DFT results

We ran PBE+D3(BJ) on ZrSnSe₄ (No. 10) and found that its compression modulus is 35 GPa.
When BiSbSeTe₂ (No. 8) (+1.5% biaxial strain in the (001) plane) is calculated with PBE+D3(BJ), the volume is 32 A^3/atom.
We ran PBE on SiGe (No. 164) and found that its theoretical density is 3.810 g/cm^3, its nearest-neighbor distance averaged over all atoms is 2.417 angstrom, its a is 3.944 angstrom, its lattice parameter c is 6.516 angstrom and its average nearest-neighbor distance at the 4-coordinate Ge site is 2.443 angstrom.
When Pt3Ga7 (Im-3m) is calculated with PBE (remark: doubtful), the electronic density of states near the Fermi level (within about 0.4 eV) is 0.289 states/eV per atom.
When Ti₂Ni₂AlSb (No. 160) is calculated with PET-OMat-S (machine-learned potential) (remark: without LO-TO splitting), the highest optical phonon frequency at Γ is 317 cm-1.
In the lab, unstrained AlSb (F-43m) shows a hole mass of 0.4 m_e (mean value). When AlSb (+0.5% uniaxial strain along [111]) is calculated with r2SCAN, the harmonic average of the effective mass of holes over crystal directions is 0.203 m0.
Measurements on Cd2Ta2O7 (Fd-3m) find a = 10.376 Å (cubic, romeite type). We ran PBEsol on pyrochlore Cd₂Ta₂O₇ and found that its a is 10.39 angstrom, its theoretical density is 8.266 g/cm^3, its nearest-neighbor distance averaged over all atoms is 2.046 angstrom, its shortest center-to-vertex distance in the Cd coordination polyhedron is 2.250 angstrom and its longest Cd bond length in the first coordination shell is 2.250 angstrom.
We ran PBEsol on ScInGa₂O₆ (No. 146) (+0.75% biaxial strain in the (0001) plane) (remark: doubtful) and found that its harmonic average of the effective mass of holes over crystal directions is 2.815 m0.